First-principles data

laitakarite (Bi₄Se₂S), at 3 GPa by rVV10 => lowest zone-centre optic mode frequency (negative when imaginary) 32.89 1/cm
BaSe₃ (C2/m, #12) by DFT-PBEsol => lowest zone-centre optic mode frequency (negative when imaginary) -161.9 1/cm
RbLiZnS₂ (C2/c, #15), +4.5% biaxial strain in the (100) plane by DFT (r2SCAN) => lowest zone-centre optic mode frequency (negative when imaginary) 39.53 1/cm, average ε∞ 4.001, long-wavelength index of refraction (isotropic average) 2.000
NbTiSi4 (C2/m) by HISS => lowest zone-centre optic mode frequency (negative when imaginary) 184.7 1/cm
Mo₂RuIr₅Al₄ (I4/mmm, #139), +1.6% uniaxial strain along [100], other dimensions held by DFT (r2SCAN) => lowest zone-centre optic mode frequency (negative when imaginary) 96.33 1/cm
CuAu₂AsTe₄ (I-42m, #121) by DFT-PBEsol => lowest zone-centre optic mode frequency (negative when imaginary) 34.81 1/cm
Ti₂Al (P6₃/mmc, #194) by DFT (r2SCAN) => lowest zone-centre optic mode frequency (negative when imaginary) 128.1 1/cm
In₂GaAlAs₃P (Cm, #8) by DFT (r2SCAN) => lowest zone-centre optic mode frequency (negative when imaginary) 53.27 1/cm
Sc₄Zr₂Cr₂ON (I4/mmm, #139) by PET-OMat-S (machine-learned potential) => lowest zone-centre optic mode frequency (negative when imaginary) -52.03 1/cm
Ga₃AlAsSb₃ (Pmm2, #25), -2.4% biaxial strain in the (100) plane by SevenNet-0 (machine-learned potential) => lowest zone-centre optic mode frequency (negative when imaginary) 54.58 1/cm
VSe2 (R3m) by HSE06+D3(BJ) => lowest zone-centre optic mode frequency (negative when imaginary) 143.9 1/cm
Cu₂Ga₂SeTe₃ (C2, #5), -3.6% biaxial strain in the (001) plane, other dimensions held by DFT-PBEsol => lowest zone-centre optic mode frequency (negative when imaginary) 46.94 1/cm
Hf₄PtPd (P4/mmm, #123), +1.2% uniaxial strain along [001] by DFT (r2SCAN) => lowest zone-centre optic mode frequency (negative when imaginary) 58.55 1/cm
InGa₂P₂Sb (Imm2, #44) by DFT (r2SCAN) => lowest zone-centre optic mode frequency (negative when imaginary) 50.08 1/cm
MgNi2Sb (Fm-3m) by DFT-PBEsol => lowest zone-centre optic mode frequency (negative when imaginary) 107.1 1/cm
NaFeS₃ (R-3, #148) by DFT-PBEsol => lowest zone-centre optic mode frequency (negative when imaginary) 56.82 1/cm
MnCo₃ (Pm-3m, #221) by DFT (r2SCAN) => lowest zone-centre optic mode frequency (negative when imaginary) 204.1 1/cm
Ga₃In₂Bi₅ (I-4m2, #119), +2.4% biaxial strain in the (100) plane by DFT-PBEsol => lowest zone-centre optic mode frequency (negative when imaginary) 24.69 1/cm
V4Ni (C2/m), +3% biaxial strain in the (001) plane by DFT (r2SCAN) => lowest zone-centre optic mode frequency (negative when imaginary) 119.0 1/cm
Au₂Al (P2₁/m, #11) by hybrid DFT (HSE06) => lowest zone-centre optic mode frequency (negative when imaginary) 44.98 1/cm
Nb₃Rh (Pm-3n, #223), +1% uniaxial strain along [110], other dimensions held by PET-OMat-S (machine-learned potential) => lowest zone-centre optic mode frequency (negative when imaginary) 115.3 1/cm
Ba2N2F (C2/c), +2% biaxial strain in the (001) plane, other dimensions held by PET-MAD-S 1.6 (machine-learned potential) => lowest zone-centre optic mode frequency (negative when imaginary) 69.09 1/cm
Y₅AlN₆ (Cmmm, #65) by DFT (r2SCAN) => lowest zone-centre optic mode frequency (negative when imaginary) -319.7 1/cm
HfNb₅N₆ (P-6m2, #187) by DFT-PBEsol => lowest zone-centre optic mode frequency (negative when imaginary) 78.58 1/cm, phonon contribution to the basal-plane electrical resistivity at 300 K 20.30 μΩ-cm, ρph(300 K) along c 34.47 μΩ-cm, electron-phonon coupling strength λ 0.251, electronic mean free path at T = 300 K 10.95 nm
GaB₃N₃As (R3m, #160) by DFT (r2SCAN) => lowest zone-centre optic mode frequency (negative when imaginary) 99.22 1/cm
Sc₂Au₃In₂ (R-3m, #166) by DFT-PBEsol => lowest zone-centre optic mode frequency (negative when imaginary) 39.50 1/cm
Sn₂O₃ (C2/m, #12), -2% biaxial strain in the (001) plane by r2SCAN+D3(BJ) => lowest zone-centre optic mode frequency (negative when imaginary) 70.85 1/cm
Ra₂LaAsO₆ (Fm-3m, #225) by DFT-PBEsol => lowest zone-centre optic mode frequency (negative when imaginary) 86.98 1/cm, average ε∞ 4.684, long-wavelength index of refraction (isotropic average) 2.164, ne − no 0.000
Pt₁₀PbGe (P-1, #2) by DFT (r2SCAN) => lowest zone-centre optic mode frequency (negative when imaginary) 39.71 1/cm
Cs₃Li₃As₂ (R-3m, #166) by r2SCAN+D3(BJ)-ATM => lowest zone-centre optic mode frequency (negative when imaginary) 35.87 1/cm, average ε∞ 5.343, long-wavelength index of refraction (isotropic average) 2.312
TiSi5C6 (P3m1) by DFT-PBEsol => lowest zone-centre optic mode frequency (negative when imaginary) 87.84 1/cm
monoclinic Ba₂BiTaO₆ by DFT-PBEsol => lowest zone-centre optic mode frequency (negative when imaginary) 61.91 1/cm, average ε∞ 5.680, long-wavelength index of refraction (isotropic average) 2.383